Computed values

Crystal & Symmetry & System & Method & Remark & Result \\
\hline
Mg3La4Sc & P4/mmm & (110) surface, 11.0 Å film & GGA-PBEsol & - & electronic density of states near the Fermi level (within about 0.2 eV) 1.367 states/eV per atom \\
La4CuZn & P4/mmm & - & r2SCAN+SOC & - & electronic density of states near the Fermi level (within about 0.2 eV) 1.169 states/eV per atom \\
SrMg2Rh & Cmcm & (001) surface, 4.0 Å film & r²SCAN & - & electronic density of states near the Fermi level (within about 0.2 eV) 0.457 states/eV per atom \\
Al2Cu & P21/m & (0 1 0) surface, 8.4 Å thick film & BEEF-vdW & doubtful & electronic density of states near the Fermi level (within about 0.2 eV) 0.292 states/eV per atom \\
Ga3AlN2P2 & R3m & - & GGA-PBEsol & - & electronic density of states near the Fermi level (within about 0.2 eV) 0.083 states/eV per atom \\
Ba2Ag6As5 & I4/mmm & (1 0 1) surface, 4.5 Å thick film & BEEF-vdW & - & electronic density of states near the Fermi level (within about 0.2 eV) 0.275 states/eV per atom \\
ordered InAs0.4Sb0.6 & R-3m & (11-20) surface, 4.1 Å thick film & GGA-PBEsol & - & electronic density of states near the Fermi level (within about 0.2 eV) 0.301 states/eV per atom \\
Hf2TiNi & P4/mmm & - & TM & - & electronic density of states near the Fermi level (within about 0.2 eV) 1.125 states/eV per atom; mean Fermi velocity ⟨vF⟩ 2.611 10⁵ m/s \\
tricopper silicide & P63/mmc & (0001) surface, 10.2 Å thick film & HSE & - & electronic density of states near the Fermi level (within about 0.2 eV) 0.302 states/eV per atom \\
SmRu2Ge2 & I4/mmm & - & HSE & - & electronic density of states near the Fermi level (within about 0.2 eV) 0.461 states/eV per atom; spin polarization near the Fermi level 11.03 %; largest on-site spin moment 5.203 μB \\
FeNi6 & R-3 & (10-11) surface, 8.2 Å film & HLE17 & - & electronic density of states near the Fermi level (within about 0.2 eV) 1.064 states/eV per atom; spin polarization near the Fermi level -75.39 %; largest on-site spin moment 3.094 μB \\
SrZn3 & Pmmn & (1 0 0) surface, 8.6 Å thick film & GGA-PBEsol & - & electronic density of states near the Fermi level (within about 0.2 eV) 0.563 states/eV per atom \\
HfZr2Ag & P4/mmm & (110) surface, 4.4 Å film & DFT-LDA & - & electronic density of states near the Fermi level (within about 0.2 eV) 1.281 states/eV per atom \\
AuAg & Imma & (0 0 1) surface, 10.1 Å thick film & GGA-PBEsol & doubtful & electronic density of states near the Fermi level (within about 0.2 eV) 0.254 states/eV per atom \\
Ba4CaAg & P4/mmm & (1 1 0) surface, 5.8 Å thick film & r2SCAN+SOC & - & electronic density of states near the Fermi level (within about 0.2 eV) 1.352 states/eV per atom \\
Ni2Zn2Ge & P-3m1 & (10-10) surface, 6.8 Å thick film & GGA-PBEsol & - & electronic density of states near the Fermi level (within about 0.2 eV) 0.544 states/eV per atom \\
Fe5Ni6Ge & - & (001) film, about 10 Å thick (on the ordered crystal's own axes), with Mn for the outermost Fe & GGA-PBEsol & - & electronic density of states near the Fermi level (within about 0.2 eV) 0.777 states/eV per atom; spin polarization near the Fermi level -29.51 %; largest on-site spin moment 3.797 μB \\
BaCu2Al & R-3m & (11-20) surface, 12.8 Å thick film & HSE & doubtful & electronic density of states near the Fermi level (within about 0.2 eV) 0.610 states/eV per atom \\
V8Mo4Cr & C2/m & (0 0 1) surface, 9.1 Å thick film & r2SCAN+rVV10 & - & electronic density of states near the Fermi level (within about 0.2 eV) 0.990 states/eV per atom \\
Ta5Ga3 & - & (100) film, about 10 Å thick, with In for the outermost Ga & HSE & - & electronic density of states near the Fermi level (within about 0.2 eV) 0.570 states/eV per atom \\
La2Pd6Zn & P-3m1 & (0001) surface, 11.7 Å thick film & BEEF-vdW & - & electronic density of states near the Fermi level (within about 0.2 eV) 0.191 states/eV per atom \\
Ca5Pt2 & C2/c & (0 0 1) surface, 7.5 Å thick film & HSE & - & electronic density of states near the Fermi level (within about 0.2 eV) 0.421 states/eV per atom \\
Nb2VAu2 & I4/mmm & - & r2SCAN+SOC & - & electronic density of states near the Fermi level (within about 0.2 eV) 0.743 states/eV per atom \\
ZrNiGa & P-62m & (10-10) surface, 5.9 Å thick film & vdW-DF2 & - & electronic density of states near the Fermi level (within about 0.2 eV) 1.140 states/eV per atom \\
Ca2RhN2 & I4/mmm & - & optB88-vdW & - & electronic density of states near the Fermi level (within about 0.2 eV) 0.733 states/eV per atom; Hill shear modulus 47.84 GPa; Young's modulus (Voigt–Reuss–Hill average) 121.9 GPa; elastic stiffness constant C11 118.5 GPa; elastic stiffness constant C12 62.54 GPa; elastic stiffness constant C13 61.71 GPa \\
LaPdSi & I41md & (1 1 0) surface, 12.0 Å thick film & r2SCAN+D3(BJ)-ATM & - & electronic density of states near the Fermi level (within about 0.2 eV) 0.489 states/eV per atom \\
FeAlGe & P4/nmm & (001) surface, 16.4 Å film & AM05 & - & electronic density of states near the Fermi level (within about 0.2 eV) 0.560 states/eV per atom \\
LiMgPdSn & F-43m & - & r2SCAN+rVV10 & - & electronic density of states near the Fermi level (within about 0.2 eV) 0.257 states/eV per atom; mean Fermi velocity ⟨vF⟩ 10.22 10⁵ m/s \\
Ta4Nb3 & R-3m & (0001) surface, 13.2 Å thick film & GGA-PBEsol & - & electronic density of states near the Fermi level (within about 0.2 eV) 1.209 states/eV per atom \\
Mg6Pd2Cu & P-3m1 & - & HSE & - & electronic density of states near the Fermi level (within about 0.2 eV) 0.307 states/eV per atom \\
Ag2V3S6Se & P-62m & (10-10) surface, 4.7 Å thick film & DFT-LDA & - & electronic density of states near the Fermi level (within about 0.2 eV) 0.621 states/eV per atom \\
Ta2CSeTe & P3m1 & sheet, 1 layer & MS-B86bl & - & electronic density of states near the Fermi level (within about 0.2 eV) 0.179 states/eV per atom \\